First-principles data

Formula	Space group	Case	Method	Remark	Highest Γ-point phonon frequency [cm-1]
Cd$_6$Ni	#148	-	DFT-PBEsol	without LO-TO splitting	153
CsUO3Br	P21/m	+2% uniaxial strain along [010]	DFT-PBEsol	without LO-TO splitting	822
Y$_2$W	#139	at 2 GPa	HSE03	without LO-TO splitting	184
AgCu$_2$LaBi$_2$	#164	-	MACE-MPA-0 (machine-learned potential)	without LO-TO splitting	137
Ca$_5$CrNi$_2$O$_8$	#123	-	SevenNet-0 (machine-learned potential)	without LO-TO splitting	535
CdInAsS	#160	-	SOGGA	without LO-TO splitting	274
Pt2CuAl4	R-3m	-	MACE-MPA-0 (machine-learned potential)	without LO-TO splitting	313
Co$_2$NiPtAl$_4$	#25	-	DFT-PBEsol	without LO-TO splitting	372
La$_2$RhIn$_4$Pb$_2$	#139	-	MACE-MPA-0 (machine-learned potential)	without LO-TO splitting	167
AgCuCoSn	#47	+4.5% shear strain between [010] and [100]	PET-OMAD-S (machine-learned potential)	without LO-TO splitting	233
Fe$_2$CoPd$_3$	#10	-	PET-OMat-S (machine-learned potential)	without LO-TO splitting	238
Cs2Ba2PAs	P4mm	-	MACE-MPA-0 (machine-learned potential)	without LO-TO splitting	192
Hg$_2$Zn$_4$SeTe$_5$	#156	-	DFT-PBEsol	without LO-TO splitting	217
Mn$_3$Co$_4$	#139	-	MACE-MPA-0 (machine-learned potential)	without LO-TO splitting	247
Ge$_2$HgS$_2$Te	#164	-	MACE-MPA-0 (machine-learned potential)	without LO-TO splitting	177
Y$_4$OTe$_5$	#12	-	MACE-MPA-0 (machine-learned potential)	without LO-TO splitting	643